Calculated properties

ωB97X-D3(BJ) predicts that gaseous RhOBr2 (name: dibromooxorhodium) has a charge on the Rh atom from Hirshfeld population analysis (HPA) of 0.49 e, a charge on the O atom from Hirshfeld population analysis (HPA) of -0.19 e, a Hirshfeld charge per Br atom of -0.15 e, an unpaired spin population on rhodium from Hirshfeld analysis of 0.55, an unpaired spin population on oxygen from Hirshfeld analysis of 0.43 and a Hirshfeld atomic spin population of each Br of 0.01.
r²SCAN-D4/SMD//B3LYP-D4 gives the cleavage of the Si–H bond in Si(SiH$_{3}$)$_{3}$-H (Si cluster model) by aqueous OH⁻ (3 further explicit waters, etchant at 1 mol/L, associative path) (remark: this method missed its lab check) a ΔG‡(25 °C, largest rise from reactants or any earlier minimum) of 64.7 kJ mol⁻¹ and a base-10 logarithm of the per-bond Eyring rate in s⁻¹ at 25 °C and an etchant concentration of 1 mol L⁻¹ of 1.5.
r²SCAN predicts that the FeB-type TiSi(010) / 4 atomic planes of hcp Ru(0001) / FeB-type TiSi(010) junction (listed from the bottom up, matched at 3:15:3 surface cells, strained by up to 2.1%, each crystal's close-packed rows turned from the last one's by 8° then 8°) (remark: this method missed its lab check; an idealized interface; it has moments that may be an artifact; a lower structure may exist) has an adhesion work at the Ru/top TiSi interface of 4.25 J/m2.
r²SCAN gives a Ga atom (bonded to 4 O at 1.83 to 1.91 Å) (the higher in coupling of 2 such) in amorphous oxide of In and Ga in the atomic ratio 3:1 (defect-free, quenched sample 3) (remark: such values missed their lab check; a learned potential made the glass; the sign means little, as η is near 1) a C_Q (e²qQ/h) of ⁷¹Ga of 10.8 MHz and a η$_{Q}$ of 0.95.
HSE06 on r²SCAN geometries gives an O atom (bonded to 1 In, 1 Ga and 1 Zn; 2.73 Å from the defect) at an O vacancy holding two H (charge +2; as one H on metal and a hydroxyl; the missing O was bonded to 1 In, 1 Ga and 1 Zn; nearest metals Ga at 1.8 Å, Zn at 2.1 Å, In at 2.1 Å, Ga at 3.0 Å and Zn at 3.6 Å) in amorphous In-Ga-Zn oxide (In:Ga:Zn = 2:1:1) (remark: such values missed their lab check; a learned potential made the glass; includes a lasting rearrangement of the glass) a ¹⁷O C_Q of 3.87 MHz.
r²SCAN ΔSCF on r²SCAN+rVV10 geometries gives a surface Co atom (bonded to 9 Co, and to Mg of the adsorbate; level with the adsorbate-free surface's top heavy atom; one of 3 alike) beside reacted MgCp2 (split into C5H5Mg (on Co) and C5H5 (on Co)) on adsorbate-free Co(0001) (coverage 1.19 per nm²) (remark: its lab check passed, but had no case like this; other products may be lower; about the mean of a spin-split line) a Co 2p3/2 CLS relative to the substrate component of -0.05 eV, an initial-state component of the Co 2p3/2 binding energy shift with respect to the substrate line of -0.09 eV and a Co 2p3/2 final-state shift vs. the substrate line of 0.04 eV.
PBE0-D3(BJ) gives the gas-phase reaction LaBr3 + H2O → LaBr2(OH) + HBr (remark: not checked against measurements) a heat of reaction at 298 K (ΔH, negative if exothermic) of 47.3 kJ mol⁻¹ and an entropy change of the reaction at 298 K and 1 bar of 15 J/(mol K).
RPBE on r²SCAN geometries gives substitutional K on the Ta site in amorphous Ta$_{2}$N (mean over sites) (remark: not checked against measurements; a learned potential made the glass) an energy of substitution with K and Ta chemical potentials taken from the bulk elements of 4.09 eV.
a mean-field microkinetic model on r²SCAN+rVV10//rev-vdW-DF2 (worse than guessing on published processes) predicts that thermal ALD of MoSi2 on Si-terminated tetragonal MoSi2(112) from MoH2Cp2, then Si2H6 (doses: 10 Pa for 2 s then 100 Pa for 10 s, with 5 s purges) (remark: this model missed its lab check; growth from the precursor alone may be false; the model has no sink for the precursor's carbon, so any that stays limits growth; saturation is unsure, as dense layers rebuild the surface; no growth of MoSi2, with solid SiC favoured; that may be false, as this functional puts deposition too far uphill) has a net per-cycle Mo growth at 400 °C of 0.00 atoms/nm² and a net per-cycle Si growth at 400 °C of 0.00 atoms/nm².
CCSD(T)//PBE0-D3(BJ) gives the gas-phase reaction Si(NMe2)2(OH)2 → Si(NMe2)2(OH) + OH (remark: not checked against measurements) a DH_298 (bond dissociation enthalpy) of 563.1 kJ mol⁻¹.
CCSD(T)//ωB97X-D3(BJ) predicts that Cl⁺ fragment ion production via e⁻ + SnCl(NH$_{2}$)$_{3}$ → Sn(NH$_{2}$)$_{3}$ + Cl⁺ + 2e⁻ in the gas phase (remark: not checked against measurements) has a thermochemical threshold at 0 K of 16.85 eV.
r²SCAN+rVV10 predicts that polar o-Hf$_{0.5}$Zr$_{0.5}$O$_{2}$ with 12.5% of the cations replaced by Ti ((001) film at 0% biaxial strain, one quasi-random Hf14Zr14Ti4O64 cell) has an average AIM (Bader) charge of Ti of 2.36 e, an average AIM (Bader) charge of Hf of 2.73 e, an average AIM (Bader) charge of Zr of 2.69 e and an average AIM (Bader) charge of O of -1.33 e.
transition-state theory on r²SCAN+rVV10 gives bis(ethylcyclopentadienyl)ruthenium adsorbed on a full inhibitor layer of acetylacetone (enol) (bound by Hacac + NH2* → C5H7O2* + NH3; 3.4 per nm²) on amorphous Si$_{3}$N$_{4}$ with surface densities of 4.3 NH$_{2}$ and 4.3 NH per nm² (1.16 nm² cell, gas at 10 Pa) (remark: not checked against measurements; one patch of a glass that a learned potential made; the slab has a lower form; with estimated vibrations) a log10 of the fractional coverage of physisorbed or chemisorbed intact molecules in equilibrium with the gas at 250 °C, not counting reactions of -7.8.
rev-vdW-DF2 predicts that an ordered monolayer of the thiol C11H24OS (R-SH → RS* + H*, R = 11-hydroxyundecyl, H* on a surface anion) on clean anatase TiO$_{2}$(101) surface (5.17 molecules per nm², 2 per cell) (remark: not checked against measurements; protons moved, so the layer isn't quite the equation's product) has a reaction energy per molecule relative to the uncoated surface and gas-phase molecules (negative = favorable) of -1.72 eV and an energy change per unit area on reaction of the gas with the uncoated surface (negative if energy is released) of -8.9 eV/nm².
r²SCAN predicts that Na_i in amorphous Ta$_{50}$N$_{32}$O$_{18}$ (relaxed from the largest voids, mean over sites) (remark: a learned potential made the glass) has a net atomic charge of Na at its resting site from Bader analysis of 0.87 e, a Na Bader volume at the local minimum of 8.0 Å3, a Na magnetic moment at the energy minimum of 0.0 μ_B and a first-neighbour distance of the Na atom at its local energy minimum of 2.21 Å.
r²SCAN gives an O atom (bonded to 1 In, 1 Ga and 1 Zn; 2.51 Å from the defect) at an O vacancy (charge +2; the missing O was bonded to 2 In, 1 Ga and 1 Zn; nearest metals Zn at 1.8 Å, Ga at 2.5 Å, In at 2.6 Å, In at 2.7 Å and Zn at 3.5 Å) in amorphous InGaZnO_x (In/Ga/Zn molar ratio 4/2/3) (remark: such values missed their lab check; a learned potential made the glass; the structure isn't a minimum in HSE06) a ¹⁷O C_Q of 4.36 MHz and a η$_{Q}$ of 0.68.
transition-state theory on optB88-vdW//r²SCAN+rVV10 predicts that the reaction C6H11O* + H* → C6H12O at a full inhibitor layer of 3-hexyne (bound by hexyne + H* → C6H11*; 2.5 per nm²) on OH-terminated amorphous HfO$_{2}$ (6.7 OH nm⁻²) (1.19 nm² cell) (remark: r2SCAN+rVV10 missed its lab check on layers' densities and losses; one patch of a glass that a learned potential made) has an Arrhenius activation energy in the forward direction at 250 °C of 0.55 eV, a log10 of the forward rate coefficient in s⁻¹ at 250 °C of 8.2, a log10(k$_{rev}$/s⁻¹) at 250 °C of 11.6, a −k$_{B}$ d ln k$_{des}$/d(1/T) of the gaseous product at 250 °C of 1.26 eV and a log10 of the rate coefficient for desorption of the gaseous product in s⁻¹ at 250 °C of 5.9.
HSE06 gives an iodine dopant on an arsenic site in zinc-blende gallium(III) arsenide a d$_{min}$(I–Ga), q = +2 of 2.80 Å and an off-centre displacement of the I atom at charge +2 of 0.04 Å.
r²SCAN+rVV10 gives a shorted capacitor of polar (Pca21) Hf0.5Zr0.5O2 (001) between VN(110) electrodes (8 cation planes thick, ordered alloy, rock-salt VN strained to fit the film, single domain, polarization counted from cubic fluorite, at the interface that the polarization points away from) (remark: not checked against measurements; the electrode is strained by up to 6.4%; an electrode reconstructed; an interface reacted; the film reconstructed here) a distance between the film's outermost cation plane and the first electrode plane of 2.38 Å, a rumpling of the electrode's first atomic plane of 1.42 Å, a Bader charge per unit area of the electrode half nearer the interface of 1.72 e/nm², a mean Bader charge q$_{Bader}$ of the film's outermost O of -1.27 e and a maximum height of the film's O atoms above its outermost cation plane of 2.71 Å.
ωB97M-V/SMD//B3LYP-D4 gives Si–N bond cleavage by HF at SiF$_{2}$-NH in the SiF$_{2}$NH(SiH$_{2}$NH)$_{2}$ ring (silicon nitride cluster model) in aqueous solution (3 further explicit waters, etchant at 1 mol/L, associative path) (remark: this method missed its lab check) a Gibbs free energy of association of the separated reactants into the reactant complex at 25 °C of 32.0 kJ mol⁻¹, a Gibbs free energy of the first transition state (Si-F bond formation and H transfer) relative to the separated reactants at 25 °C of 49.2 kJ mol⁻¹, a free energy of intermediate 1 (adduct) at 25 °C with respect to the separated reactants of 11.8 kJ mol⁻¹, a Gibbs free energy of TS2 (2 H transfers) relative to the separated reactants at 25 °C of 33.3 kJ mol⁻¹, a relative Gibbs energy of the adduct INT2 (25 °C, separated reactants as zero) of -14.0 kJ mol⁻¹ and a relative Gibbs energy of the third transition state (Si-O bond formation, 25 °C, separated reactants = 0) of 7.2 kJ mol⁻¹.
optB88-vdW//rev-vdW-DF2 gives Mo(HCl)(NH$_{2}$)* dissociation to Mo(NH$_{2}$)* + HCl* on β-Mo$_{2}$N(001) (Mo/N termination) (remark: the same calculation in rev-vdW-DF2 missed its lab check; only an estimate, as no saddle converged; further bonds break past the saddle) an activation energy from the adsorbed reactant of 0.32 eV.
r²SCAN predicts that a Zn atom (neighbours O at 1.92, 2.07, 2.10 and 2.22 Å; H at 1.76 Å; nearest metal In at 2.78 Å; 1.64 Å from the defect) at an O vacancy holding one H (charge -1; as H on metal; the missing O was bonded to 3 In and 1 Zn; nearest metals Zn at 1.6 Å, In at 2.1 Å, In at 2.2 Å, In at 3.6 Å and In at 3.7 Å) in amorphous InGaZnO_x (In/Ga/Zn molar ratio 4/1/1) (remark: such values missed their lab check; a learned potential made the glass; it may ionize in a larger cell; metals trap two of the electrons, and in HSE06 such forms are almost never as stable as charge +1; includes a lasting rearrangement of the glass) has a ⁶⁷Zn C_Q of 32.3 MHz and a η$_{Q}$ of 0.31.
ωB97M-V//ωB97X-D3(BJ) gives the gas-phase dissociative electron attachment e⁻ + InMe3(NMe3) → InMe2(NMe3)⁻ + CH3 (remark: not checked against measurements) a thermochemical threshold at 0 K of 2.07 eV.
transition-state theory on rev-vdW-DF2 on r²SCAN+rVV10 geometries gives a free-standing graphene sheet with one Kr atom on it and a V$_{6}$ pore (one missing hexagon) whose 6 edge atoms are replaced by O (remark: not checked against measurements; rough, by a factor of ten or more; no tunnelling) a base-10 logarithm of the membrane-crossing rate per opening in s⁻¹ from the gas phase at 1 bar and 25 °C of -7.1 and a base-10 logarithm of the membrane-crossing rate per opening in s⁻¹ from the gas phase at 1 bar and 400 °C of 0.1.